Calculations on the (11-24) surface of BaBeSi (#194) with r2SCAN+rVV10 yield an electron work function of 2.87 eV.
With DFT-r2SCAN, we obtain for the (013) surface of WNiBe (#74) (no spin) an electron work function of 4.51 eV.
With DFT-PBEsol, we obtain for the (110) surface of Ta3Re2 (I4/mmm) an electron work function of 4.73 eV.
Calculations on the (211) surface of Ir2PtGe7 (#139) with DFT-r2SCAN yield an electron work function of 4.56 eV.
Calculations on the (131) surface of ZrSn2 (#63) with DFT-r2SCAN yield an electron work function of 4.25 eV.
Calculations on the (001) surface of Zr2As (P4/nmm) with r2SCAN+rVV10 yield an electron work function of 4.81 eV.
With DFT-r2SCAN, we obtain for the (130) surface of V2MnSi6 (#21) an electron work function of 4.31 eV.
With DFT-r2SCAN, we obtain for the (001) surface of TiGeTe (#129) an electron work function of 4.90 eV.